Computed values

[r2SCAN+rVV10] single V adatom on a free-standing pristine 1H-WSe2 monolayer (remark: this method missed its lab check; the top is a crossing of two electronic states): transition-state energy relative to the isolated atom, for passage through the sheet = -0.13 eV, formation energy of the pass-through transition state, referenced to bulk V = 4.78 eV
[HSE06 (partly with r2SCAN force constants) + T-matrix and Boltzmann transport] zinc blende boron phosphide in F-43m, Al_i defect, defect charge +3, concentration 1e20 cm⁻³, carrier-phonon scattering not included (remark: the same calculation in r2SCAN missed its lab check on dopants that give free carriers; from a small supercell, whose images affect the defect strongly): average phonon-defect scattering rate at 1.5 THz = 0.041 ns⁻¹, average phonon-defect scattering rate at 2 THz = 0.14 ns⁻¹, average phonon-defect scattering rate at 3 THz = 0.80 ns⁻¹, average phonon-defect scattering rate at 4 THz = 3.2 ns⁻¹, average phonon-defect scattering rate at 6 THz = 35 ns⁻¹, average phonon-defect scattering rate at 8 THz = 100 ns⁻¹
[PBE0-D3(BJ)//ωB97X-D3(BJ)] gas-phase dissociative ionization e⁻ + Mo(PhEt)2 → Mo(PhEt)⁺ + PhEt + 2 e⁻, PhEt: ethylbenzene (remark: not checked against measurements): reaction threshold energy from thermochemistry at 0 K = 9.31 eV
[HSE06//r2SCAN+rVV10] otherwise bare Y2O3(111) slab in the bixbyite structure carrying 6.2 adsorbed HF per nm², removal of one surface atom as YF3(g), A = 1.94 nm² per surface cell (remark: not checked against measurements; a rebuilt layer, which a real surface needn't reach; an upper bound): removal energy of the most easily removed site found, with surface species providing any ligands = 5.73 eV